{"compound": "CoRu", "space_group": "R-3m", "system": "(11-20) surface, 5.2 Å film", "method": "LDA", "remark": "doubtful: it includes the strain energy of another functional's geometry", "surface energy [J/m²]": 3.44}
{"compound": "ordered BiSb0.5As0.5", "space_group": "No. 6", "method": "r²SCAN+rVV10", "remark": "doubtful: it includes the strain energy of another functional's geometry", "energy of mixing from BiSb and BiAs in the R3m structure [meV/atom]": 24.65}
{"compound": "As2Ga2InSb", "space_group": "No. 156", "system": "neutral antisite Sb on the In sublattice, 24 atoms/cell", "method": "PBEsol", "density of states within about 0.4 eV of the Fermi level [states/eV per atom]": 0.173}
{"compound": "C4MoSi3", "space_group": "No. 8", "method": "PW91", "density of states within about 0.4 eV of the Fermi level [states/eV per atom]": 0.232}
{"compound": "marcasite-type NiSb2", "system": "(0 1 0) surface plane, d_slab = 15.7 Å", "method": "r2SCAN", "work function [eV]": 4.60}
{"compound": "SbSe3", "space_group": "No. 123", "system": "(1 0 0) surface plane, d_slab = 8.7 Å", "method": "PBEsol", "density of states within about 0.2 eV of the Fermi level [states/eV per atom]": 0.458}
{"compound": "GeNi3PdSi", "space_group": "No. 11", "system": "(0 1 0) surface plane, d_slab = 7.5 Å", "method": "PBE", "work function [eV]": 4.79}
{"compound": "ordered Hf0.5Zr0.5SeTe", "space_group": "No. 10", "method": "LDA", "density of states within about 0.4 eV of the Fermi level [states/eV per atom]": 0.246}
{"compound": "AuO2", "system": "(001)-oriented slab, ~7 Å thick", "method": "PBEsol", "density of states within about 0.2 eV of the Fermi level [states/eV per atom]": 1.079}
{"compound": "ZnGeCl6", "space_group": "C2", "method": "HSE06@PBE", "calculated band gap [eV]": 3.84}
{"compound": "K2ClBr", "space_group": "P4/mmm", "system": "(110) surface, 6.6 Å film", "method": "HSE06@PBE", "calculated smallest direct gap [eV]": 5.740}
{"compound": "PdAuSn2", "space_group": "P-3m1", "system": "(10-10) surface, 7.3 Å film", "method": "r2SCAN", "work function [eV]": 4.24}
{"compound": "ordered Ge0.5Si0.5O2", "space_group": "No. 14", "system": "(0 0 1) surface plane, d_slab = 4.7 Å", "method": "PBE", "remark": "doubtful", "surface energy [J/m²]": 0.65}
{"compound": "ordered Ga0.5Al0.5N", "space_group": "No. 156", "system": "(11-20) surface plane, d_slab = 9.5 Å", "method": "PBE", "mean distance to the nearest neighbour [Å]": 1.875, "distance between the film's outermost nuclei [Å]": 8.056, "shortest distance between two atoms [Å]": 1.802}
{"compound": "BRbS3", "space_group": "No. 14", "method": "LDA", "energy of formation [eV per atom]": -0.89}
{"compound": "ordered Cs0.5Rb0.5O3Cl", "space_group": "No. 160", "method": "PBE+D3", "remark": "doubtful: it relaxed to a cell whose proportions differ from the given one's by over 8%", "hole mass (harmonic mean over directions) [m_e]": 3.402, "shear modulus (Hill average) [GPa]": 10.96, "Young's modulus (Hill average) [GPa]": 28.24, "elastic constant C11 [GPa]": 42.55, "elastic constant C12 [GPa]": 15.67, "elastic constant C13 [GPa]": 15.53}
{"compound": "ordered CoNiAs0.5P1.5", "space_group": "No. 25", "method": "PBE", "volume [Å³ per atom]": 12.7}
{"compound": "AgAl3Li2O6", "space_group": "No. 12", "system": "neutral antisite Li on the Al sublattice (site 1 of 2), 36 atoms/cell", "method": "PBE", "remark": "doubtful", "net spin moment of the cell [μB]": 2}
{"compound": "BBr2NY2", "system": "C incorporated on the N sublattice in a sheet, 1/4 substitution", "method": "vdW-DF-cx", "density of states within about 0.4 eV of the Fermi level [states/eV per atom]": 0.266}
{"compound": "Ti3CoPd2Ge3", "space_group": "Amm2", "system": "(110) surface, 7.1 Å film", "method": "PBE", "mean distance to the nearest neighbour [Å]": 2.430, "distance between the film's outermost nuclei [Å]": 6.706, "shortest distance between two atoms [Å]": 2.231}
{"compound": "ordered Ga0.4Al0.6As", "space_group": "No. 44", "system": "(1 0 0) surface plane, d_slab = 4.1 Å", "method": "LDA", "remark": "doubtful: the k-points may have missed a band edge, or a crossing of bands", "electron affinity [eV]": 3.92}
{"compound": "LiCrSSe", "space_group": "R3m", "system": "(11-20) surface, 3.6 Å film", "method": "AM05", "remark": "doubtful: it includes the strain energy of another functional's geometry", "surface energy [J/m²]": 0.49}
{"compound": "Al2BAs3", "space_group": "P3m1", "system": "neutral As-on-Al antisite (site 1 of 2), 24-atom cell, from the pure elements", "method": "r2SCAN", "remark": "doubtful: it includes the strain energy of another functional's geometry", "defect formation energy [eV]": 2.57}
{"compound": "ordered Ge0.5Si2.5N4", "space_group": "No. 82", "system": "Al incorporated on the Si sublattice (site 2 of 2), 20% Al doping", "method": "MS2", "net spin moment of the cell [μB]": 1, "largest spin moment on one atom [μB]": 0.109}